Simulation summary

Task: estimate the ωB97X-D3(BJ) result for the TS of the protolysis AlH(CH3O)(CH3)(g) + CH3OH(g) → AlH(CH3O)2(g) + CH4(g) (reaction path with spin multiplicity 1).
Answer: imaginary frequency magnitude 1308 1/cm, Al···H separation in the additional bonding contact between the reactants 1.80 Å, Mayer bond order (MBO) of the additional Al–H bond linking the reactants 0.15 and Hirshfeld charge of the first reactant fragment -0.04 e

Q: What does HSE06 give for a hafnium dopant on a gallium site paired with a vacant gallium site (HfGa–VGa) in β-gallium oxide (No. 12) (charge -1, spin 1/2, on the Ga site with 4 O at a mean 1.84 Å and the Ga site with 4 O at a mean 1.84 Å, about Cs symmetry, nucleus: Ga with 6 O at 1.93 to 2.11 Å, 1.99 Å from the atom with the most spin, mean of 2 alike) (remark: this charge is never the stable one; the isotropic part lacks core polarization)?
A: The smallest-magnitude principal value of the ⁶⁹Ga hyperfine tensor is -82.8 MHz, the ⁶⁹Ga principal hyperfine coupling constant (second largest in magnitude) is -83.1 MHz and the ⁶⁹Ga principal hyperfine coupling constant (largest in magnitude) is -85.2 MHz.

Task: estimate the optB88-vdW//rev-vdW-DF2 result for RuCl2(CO)3 on the Al-terminated (100) surface of RuAl precovered with 3.7 Cl/nm² (supercell area of 1.07 nm²) (remark: the same calculation in rev-vdW-DF2 missed its lab check on clean surfaces; an adsorbed state may be short-lived; it may split as it lands; the search may have missed a lower arrangement of the layer).
Answer: ΔE_ads relative to the clean surface (positive = weaker adsorption) 0.33 eV

Q: What does HSE06 give for a bismuth substitutional paired with a carbon substitutional (BiGe–CGe) in Ge (germanium) (spin state with total moment 0 μB for defect charge +1 and 1 μB for defect charge 0) (remark: such energies were too low in their lab check)?
A: The vertical excitation energy from the defect level to the CBM, initial charge state 0 is 0.66 eV and the vertical emission energy for radiative capture of a hole by the defect in charge state 0 is 0.13 eV.

Q: What does r²SCAN ΔSCF on HSE06 geometries give for a Zr atom (bonded to 1 H at 1.97 Å and 6 O at 2.04 to 2.25 Å; bonded to the added H; 2.9 Å into the amorphous ZrO2 from the interface) at interstitial H (charge -1; 2.0 Å into the amorphous ZrO2 from the interface) in a stack of bilayer of a-ZrO2 on top of a-Al2O3 (remark: atoms' shifts narrowly missed their lab check; one small model of the interface)?
A: The Zr 3d core-level shift with respect to the mean binding energy in the interior of a-ZrO2 without the defect is -0.49 eV.

Task: estimate the r²SCAN+rVV10 on rescaled r²SCAN geometries result for the carbon interstitial (C_i) in Hf (hafnium) (No. 194) (most favorable C site, 6-fold coordinated by Hf, μ_C = μ(diamond)) (remark: the same calculation in r2SCAN missed its lab check on heats of solution).
Answer: solution energy without ZPE correction -2.15 eV

Task: estimate the HSE06 result for a rhodium dopant on a titanium site (RhTi) in tetragonal strontium titanate (No. 140) (charge +1, spin 1, about C1 symmetry, nucleus: O with 1 Ti at 1.93 Å, 1 Rh at 1.99 Å and 2 Sr at 2.67 to 2.70 Å, 1.99 Å from the atom with the most spin) (remark: some of the distortion may be the host's own).
Answer: ¹⁷O A_iso -0.19 MHz, electron–nuclear dipolar coupling constant T for ¹⁷O (A∥ = A_iso + 2T) -2.68 MHz, ¹⁷O NQCC -5.71 MHz, nuclear quadrupole coupling asymmetry η 0.14, net unpaired spin inside the atomic Voronoi polyhedron 0.020 electrons and l = 1 component of the spin population in the atom's PAW sphere 0.013 electrons

Task: estimate the r2SCAN result for Ga on Zn's site at the intrinsic stacking fault on (111) in ZnS (F-43m) (charge +1) (remark: not checked against measurements).
Answer: dopant segregation energy at the site closest to the fault plane, taken from the side of the polar fault with the lower dopant energy, negative values meaning segregation is favored 0.007 eV and dopant segregation energy at the most favorable site near the fault, taken from the side of the polar fault with the lower dopant energy, negative values meaning segregation is favored -0.005 eV

Q: What does HSE06 give for Sn on Si's site next to Te on Si's site in diamond cubic Si (Fd-3m) (net spin 0 μB at charge +2 and 1 μB at charge +1) (remark: such values missed their lab check)?
A: The Franck–Condon shift d_FC in charge state +2, from the geometry of charge state +1 is 0.03 eV, the mean number of phonons emitted (Huang–Rhys factor) on relaxing in charge state +2 from the charge +1 geometry is 1.7, the effective vibrational energy ħΩ of the charge +2 state along the +2/+1 configuration coordinate is 21 meV, the Franck–Condon shift d_FC in charge state +1, from the geometry of charge state +2 is 0.03 eV, the mean number of phonons emitted (Huang–Rhys factor) on relaxing in charge state +1 from the charge +2 geometry is 1.5 and the effective vibrational energy ħΩ of the charge +1 state along the +2/+1 configuration coordinate is 19 meV.

Task: estimate the r²SCAN+rVV10 result for diffusion of the Si vacancy along the coincidence interface of Si-terminated CoSi2(111) with two sheets of graphene (coincidence lattice of 3:7 surface meshes, azimuthal rotation 10.9°, graphene strained by 0.1% and 0.1%) (remark: the same calculation in r2SCAN missed its lab check; an idealized interface).
Answer: E_seg relative to the same defect in bulk CoSi2 (negative = bound) -0.83 eV

Task: estimate the HSE06 on r²SCAN geometries result for an O atom (bonded to 2 Ga and 1 Zn; 3.39 Å from the defect) at an O vacancy holding two H (charge +2; as one H on metal and a hydroxyl; the missing O was bonded to 1 Ga and 2 Zn; nearest metals Ga at 1.9 Å, Zn at 2.0 Å, Zn at 2.5 Å, Ga at 3.3 Å and Zn at 3.4 Å) in amorphous InGaZnO_x (In/Ga/Zn molar ratio 1/1/2) (remark: such values missed their lab check; a learned potential made the glass).
Answer: C_Q (e²qQ/h) of ¹⁷O 4.86 MHz

Q: What does optB88-vdW//rev-vdW-DF2 give for AlH(N(CH3)3) adsorbed at the Al-terminated (10-11) face of Ni2Al3 (remark: the same calculation in rev-vdW-DF2 missed its lab check)?
A: The ΔE_f [Al(s), CH4(g), NH3(g), H2(g) reference] is 1.23 eV.

Task: estimate the finite-field PBEsol result for those unreacted O-H bonds that were held in place (6 per cell) around the step O-H* + Ir(MeCp)(chd) → O-Ir(chd)* + MeCpH (chd = 1,3-cyclohexadiene) on OH-terminated α-cristobalite SiO2(101) with 4.9 single Si-OH groups per nm² (1.6 nm² surface cell) (remark: not checked against measurements; each bond is taken as a local mode).
Answer: combined infrared band strength of their stretches prior to the step, for polarisation normal to the surface 36 km/mol

Q: What does PBEsol give for the band of the antisymmetric Rh-N stretch of NH bonded to N and two Rh (one mode per cell) at the reacting site after the step N2H4 → NHNH2* + H* (N2H4 dissociates at a bond to H) on Rh(111) (clean) (1.0 nm² surface cell) (remark: not checked against measurements; the product may have lower forms)?
A: The IR intensity per cell from the dynamic dipole normal to the surface is 0.0 km/mol.

Task: estimate the HISS result for O interstitial near the amorphous Al2O3/amorphous InGa3Zn2O8 interface (6.9 Å from interface 2 in a-InGa3Zn2O8, bonded to 2 O for q = +2 and to 1 Ga + 2 In for q = -2) (remark: one site in one model; a metastable level in HSE06; includes a wider rearrangement of the stack; the defect moves or rebonds away from this site; not converged with the cell's size; its depth differs with its charge; the same calculation in HSE06 missed its lab check).
Answer: defect level (0/-1) above E_V of a-InGa3Zn2O8 2.74 eV and defect level (-1/-2) above E_V of a-InGa3Zn2O8 1.76 eV

Task: estimate the LAK on r²SCAN geometries result for an O atom (bonded to 3 In and 1 Ga; 3.50 Å from the defect) at an O vacancy (charge 0; the missing O was bonded to 3 In; nearest metals In at 1.6 Å, In at 2.2 Å, In at 2.6 Å, In at 2.8 Å and Ga at 3.0 Å) in amorphous ternary oxide containing indium and gallium in a mole ratio of 3 to 1 (remark: such values missed their lab check; a learned potential made the glass).
Answer: C_Q (e²qQ/h) of ¹⁷O 1.96 MHz